Calculated properties

We ran LDA on a two-dimensional (2D) nanosheet of ZrSn₂S₆ (at the lattice parameters of ZrSn₂Se₆) and found that its CBM depth below vacuum is 6.0 eV. We ran vdW-DF-cx on 2H-WS₂ (space group P6₃/mmc, no. 194) and found that its G_Hill is 48.25 GPa, its aggregate Young's modulus Y (VRH) is 115.3 GPa, its relative energy E_rel (reference: R3m structure) is -0.02 meV per atom and its ν (Hill average) is 0.195. As measured, WS2 (P63/mmc) has a Young's modulus of 302.4 GPa (monolayer). When LuScSi2O7 (space group C2) (+0.8% biaxial strain in the (010) plane) is calculated with MACE-MPA-0 (machine-learned potential), the V/N is 12 A^3/atom. When GePb₃ (space group P-4m2, no. 115) (at 2 GPa) is calculated with PBE, the computed band-gap energy is 0.0 eV. When CoNiSb₆ (space group C2/m, no. 12) is calculated with PBE, the computed band gap on the k-point mesh, which may exceed the true gap (0 if below 0.1 eV) is 0.00 eV. We ran SevenNet-l3i5 (machine-learned potential) on ordered CuIn₀.₅Al₀.₅O₂ (space group P-3m1, no. 164) and found that its lowest zone-center optical phonon frequency (negative if imaginary) is 54.42 1/cm. When ordered Hg₀.₅Zn₀.₅S₀.₅Te₀.₅ (space group R3m, no. 160) is calculated with SevenNet-0 (machine-learned potential), the B_0 is 41 GPa. When Hf₃Sn₃N₈ (space group R-3m, no. 166) is calculated with PET-OMat-S (machine-learned potential), the lowest zone-center optical phonon frequency (negative if imaginary) is 77.97 1/cm. We ran PET-OMAD-S (machine-learned potential) on PbC₃ (space group P-4m2, no. 115) and found that its formation energy is 1.6 eV/atom. We ran PBE on Ge₃Sb₄ (space group P6₃/m, no. 176) and found that its C11 is 33.49 GPa, its C12 is 17.92 GPa, its C13 is 22.25 GPa, its C33 is 51.73 GPa and its C44 is 0.17 GPa. When In6PN5 (space group P31m) is calculated with GFN1-xTB (tight binding), the C44 is 21.11 GPa, the ν (Hill average) is 0.342, the Vickers hardness H_V from an empirical formula is 3.875 GPa, the longitudinal sound speed in the polycrystalline material is 4.280 km s⁻¹, the shear sound speed (polycrystalline) is 2.097 km s⁻¹ and the elastic Debye temperature θ_D is 264.0 K. We ran PET-OMat-S (machine-learned potential) on AlGaN2 (space group P3m1) and found that its V/N is 11 A^3/atom.